Within DFT (LDA), tetragonal SrNi₂Si₂(101) in I4/mmm (3.7 Å thick layer) is found to have a work function Φ of 4.53 eV.